WC gives an atomically thin sheet of ordered W0.25Mo0.75S0.25Se1.75 (+2% equibiaxial in-plane strain) a calculated electronic band gap of 1.20 eV. GW (G₀W₀@PBE) gives wurtzite aluminium nitride a calculated electronic band gap of 5.50 eV. In the lab, AlN (P63mc) shows a band gap of 6.3 eV (2H wurtzite, direct).